First-principles data

Formula & Space group & Case & Theory & Remark & Result \\
\hline
near-interface trivalent silicon (two Si back bonds, one O back bond), HfSiO$_{4}$ on Si(001) & - & 0.7 Å into the Si from interface 1, the upper (001) face of Si against HfSiO4, total charge 0, reaction: Si• + H2O → Si-OH + H & r2SCAN+rVV10 & one path at one site in one model; the start was held apart, and is no minimum; the released atom ends up bonded, not free; the path dips below its start; not checked against measurements & reaction energy (final less initial state) -0.79 eV \\
HI* dissociation into H* and I* on Cl-covered Ru(0001) (6.9 Cl atoms nm⁻²) & - & cell cross-section 1.02 nm^2 & RPBE//rev-vdW-DF2 & the clean surface's value is doubtful & energy of the transition state less that on the clean surface, both relative to the gas 1.02 eV \\
a-GaZnO (Ga:Zn = 1:2) & - & Zn atom (neighbours O at 2.00, 2.00, 2.02, 2.13 and 2.23 Å; nearest metal Ga at 2.99 Å; 4.88 Å from the defect) at an O vacancy holding one H (charge 0; as H on metal; the missing O was bonded to 1 Ga and 2 Zn; nearest metals Zn at 1.7 Å, Ga at 1.9 Å, Zn at 2.3 Å, Zn at 3.2 Å and Zn at 3.4 Å) & HSE06 on r2SCAN geometries & a learned potential made the glass; it may ionize in a larger cell; this form is never the stable one in HSE06 & net s spin on the atom (in its PAW sphere) 0.004 electrons; net p spin on the atom (in its PAW sphere) 0.003 electrons; net d spin on the atom (in its PAW sphere) 0.001 electrons \\
five-coordinate site of ScF$_{3}$(100) & - & ligand transfer F* + SiCl3(CH3) → Cl* + SiFCl2(CH3), which hands Cl to a top Sc atom (originally bonded to 5 F), 1.62 nm^2 surface supercell & r2SCAN+rVV10 & this method missed its lab check on barriers; a more strongly bound state lies off this path; the barrier may be largely the molecule's release from another site & overall barrier (largest rise from any state to a later one, desorption included) 0.53 eV \\
a-InZnO (In:Zn = 1:3) & - & O atom (bonded to 1 In and 4 Zn; 3.95 Å from the defect) at an O vacancy holding one H (charge -1; as H on metal; the missing O was bonded to 1 In and 3 Zn; nearest metals In at 1.5 Å, Zn at 1.8 Å, Zn at 1.9 Å, Zn at 2.2 Å and In at 3.3 Å) & DFT-r2SCAN & not checked against measurements; a learned potential made the glass; it may ionize in a larger cell; metals trap two of the electrons, and in HSE06 such forms are almost never as stable as charge +1; without the cell's charged background, about 0.2 eV higher per unit of positive charge; with the core hole its sign may differ & initial-state O 1s binding-energy shift (relative to its element's mean in the defect-free film) -0.17 eV; initial-state O 1s binding-energy shift (relative to the same atom without the defect) -0.10 eV \\
amorphous In-Zn oxide (In:Zn = 1:1) & - & O atom (bonded to 2 In and 2 Zn; 2.98 Å from the defect) at an O vacancy with one H 2.0 Å away (charge -1; as H on metal; the missing O was bonded to 3 In and 1 Zn; the metals nearest to the vacant site are Zn at 1.5 Å, In at 2.0 Å, In at 2.3 Å, In at 2.8 Å and In at 3.0 Å) & HSE06 on r2SCAN geometries & such values missed their lab check; a learned potential made the glass; it may ionize in a larger cell; metals trap two of the electrons, and in HSE06 such forms are almost never as stable as charge +1 & quadrupole coupling C_Q of ¹⁷O 2.22 MHz \\
hafnium oxide & P4$_{2}$/nmc & iridium-for-hafnium substitution (Ir$_{\mathrm{Hf}}$), growth conditions chosen to minimise the dopant's formation energy, chemical potentials of -0.66 eV (Ir) and -9.07 eV (Hf) referenced to the elements & r2SCAN with HSE06 band edges & an unsure finite-size correction; not checked against measurements & formation energy with Fermi level at valence band top (charge +7) -8.29 eV \\
baddeleyite (zirconia) & - & tantalum-for-zirconium substitution (Ta$_{\mathrm{Zr}}$), charge 0, spin 1/2, about C1 symmetry, nucleus: O with 1 Ta at 2.12 Å and 3 Zr at 2.16 to 2.27 Å, 2.12 Å from the atom with the most spin & DD-PBE0 on HSE06 geometries & the sign means little, as η is near 1 & quadrupole coupling eQVzz/h of ¹⁷O 1.08 MHz \\
p(2×2) asymmetric-dimer reconstruction of clean Ge(100) & - & surface Ge atom (bonded to 3 Ge, and to O of the adsorbate; 0.6 Å below the adsorbate-free surface's top heavy atom) beside intact adsorbed Si(OEt)4, adsorbed at an areal density of 0.78/nm² & r2SCAN on r2SCAN+rVV10 geometries & - & Bader charge of Ge (ground state) 0.31 e; Bader charge of Ge (with the core hole, counting its charge) 0.11 e \\
amorphous In-Zn oxide (In:Zn = 1:2) & - & O atom (bonded to 1 In and 3 Zn at 1.91 to 2.35 Å), defect-free, quenched sample 4 & r2SCAN with semicore states & such values missed their lab check; a learned potential made the glass & quadrupole coupling C_Q of ¹⁷O 4.85 MHz \\
reaction Ir(CH2CHCHCH2)(Cp)* → Ir(Cp)* + CH2CHCHCH2* on Ir(111) precovered with 5.6 NH per nm² & - & cell cross-section 1.61 nm^2 & r2SCAN+rVV10//rev-vdW-DF2 & the same calculation in rev-vdW-DF2 missed its lab check on clean surfaces' barriers; the layer rearranges into a lower form than its reference; the layer has a lower arrangement that the search missed; counts from the reactant's rearranged layer; the top may be too high, as its layer is in a higher form than the reactant's; the search may have missed a lower arrangement of the layer; DFT didn't follow the whole path & activation barrier from the adsorbed reactant 2.35 eV \\
bare Ta(110) & - & ordered monolayer of the amine C6H7N (R-NH2 → RNH2*, R = phenyl), 3.72 molecules per nm², 2 per cell & rev-vdW-DF2 & a ring has leant over, and binds through its carbons & mean number of bonds to the surface 6.5 per molecule; mean bond length from the molecule's C to the surface's Ta 2.39 Å; mean bond length from the molecule's N to the surface's Ta 2.42 Å \\
first saddle point along the path for aqueous-phase Si–N cleavage by HF$_{2}$⁻ in a Si(OH)$_{3}$–NH$_{2}$ cluster representing silicon nitride & - & 4 further explicit waters, etchant at 1 mol/L, associative path; at this point: Si-F forms & ωB97M-V/SMD//B3LYP-D4 & - & Si-N Wiberg bond order (bond to the leaving group) 0.49; intrinsic atomic orbital charge on the central Si 1.90 e; intrinsic atomic orbital charge on the leaving N -0.78 e; Si-F Wiberg bond order (forming bond) 0.16 \\
HfZrO4 & Pc & W on Hf's site, polar orthorhombic phase, Hf and Zr in alternate (001) planes, charge -1, spin 3/2, about C1 symmetry, nucleus: Zr with 7 O at 2.05 to 2.24 Å, 3.41 Å from the atom with the most spin & PBEsol on HSE06 geometries & - & net spin on the atom (in its Voronoi cell) 0.016 electrons \\
Si(110), with one H on each top Si atom, after replacing 9.6 H per nm² by I & - & removal of one surface atom as SiI2(g), 1.25 nm² cell & HSE06//r2SCAN+rVV10 & not checked against measurements; a rebuilt layer, which a real surface needn't reach; an upper bound & removal energy (at the easiest site found, with any ligands taken from the surface) 2.28 eV \\
monoclinic gallium oxide & - & silicon–carbon defect pair (Si$_{\mathrm{Ga}}$–C$_{\mathrm{O}}$), charge 0, spin 1/2, on the Ga site with 4 O at a mean 1.84 Å and the O site with 3 Ga at a mean 1.87 Å, about C1 symmetry, nucleus: Ga with 3 O at 1.86 to 1.91 Å and 1 C at 1.89 Å, 1.89 Å from the atom with the most spin & PBEsol on HSE06 geometries & the isotropic part lacks core polarization & isotropic ⁶⁹Ga hyperfine coupling a -164 MHz; axial ⁶⁹Ga hyperfine coupling b (A∥ = a + 2b) 5.54 MHz \\
4H-silicon carbide & P6$_{3}$mc & silicon–scandium defect pair (Si$_{\mathrm{C}}$–Sc$_{\mathrm{Si}}$), lowest-energy structure taken separately for each charge & DFT-HSE06 & not checked against measurements & lowest principal value of the elastic dipole (positive if it expands the crystal) (charge 0) 13.7 eV; middle principal value of the elastic dipole (positive if it expands the crystal) (charge 0) 42.9 eV; highest principal value of the elastic dipole (positive if it expands the crystal) (charge 0) 42.9 eV \\
reaction CO* → C* + O* on Al-terminated RuAl(100) precovered with 11.2 CO per nm² & - & cell cross-section 1.07 nm^2 & RPBE//rev-vdW-DF2 & not checked against measurements; an adsorbed state may be short-lived; the layer rearranges into a higher form than its reference, and a lower one may exist & reaction energy (each species adsorbed separately) 1.77 eV \\
zinc-blende GeSi & F-43m & Au on Si's site, ordered model, charge +1, no free-carrier scattering & PBEsol (partly with r2SCAN force constants) + T-matrix and Boltzmann transport & the same calculation in r2SCAN missed its lab check on dopants that give free carriers; rough, as its electronic state depends on the k-points; the real, disordered material conducts heat much less well; the force constants are rough & lattice thermal conductivity at 300 K (1e17 defects/cm³) 104 W/(m K); lattice thermal conductivity at 300 K (1e18 defects/cm³) 84.0 W/(m K); lattice thermal conductivity at 300 K (1e19 defects/cm³) 51.1 W/(m K); lattice thermal conductivity at 300 K (1e20 defects/cm³) 18.4 W/(m K) \\
periclase (magnesium oxide) & - & vacancy–boron defect pair (v$_{\mathrm{O}}$–B$_{\mathrm{Mg}}$), charge state +2, total spin 1/2, point group approx. Cs & DD-PBE0 on HSE06 geometries & - & net spin on all the B atoms 0.02 electrons; net spin on all the Mg atoms 0.74 electrons; net spin on all the O atoms 0.24 electrons \\
interstitial O near the SiO$_{2}$/Si$_{0.75}$Ge$_{0.25}$(001) interface, with the Si$_{0.75}$Ge$_{0.25}$ strained to Si & - & 0.9 Å into the Si0.75Ge0.25 from interface 2, bonded to 2 Si at charge 0 & HISS & one site in one model; shallow levels aren't counted; the defect moves or rebonds away from this site & stable charge across the gap of Si0.75Ge0.25 0.00 e \\
amorphous 2:1:3 indium-gallium-zinc oxide & - & In atom (bonded to 5 O; 2.55 Å from the defect) at interstitial H (charge +1; as a hydroxyl; nearest metals In at 2.5 Å, In at 2.6 Å, Ga at 2.6 Å, Zn at 2.7 Å and In at 2.7 Å) & DFT-r2SCAN & not checked against measurements; a learned potential made the glass; without the cell's charged background, about 0.2 eV higher per unit of positive charge; with the core hole its sign may differ & initial-state In 1s binding-energy shift (relative to its element's mean in the defect-free film) 0.33 eV; initial-state In 1s binding-energy shift (relative to the same atom without the defect) 0.21 eV \\
lithium- and niobium-codoped wurtzite GaN, with 4.17% and 4.17% of cation sites occupied, respectively & - & σ = 0, Ga$_{44}$Li$_{2}$Nb$_{2}$N$_{48}$ SQS (one configuration), lowest path found for P reversal of 48 f.u., no constraint on the path & DFT (LDA) & not checked against measurements & switching barrier 111.7 meV per formula unit \\
InP(110), clean surface & - & band of the rock of CH3 bonded to N (the lower in wavenumber of 2 such; 3 modes per cell) at the reacting site after the step SiMe3(NMe2) → SiMe3* + NMe2*, supercell cross-section 1.5 nm² & DFT-PBEsol & not checked against measurements; the product may have lower forms; rough, from few k-points & infrared intensity (per cell, summed over both in-plane directions) 21 km/mol \\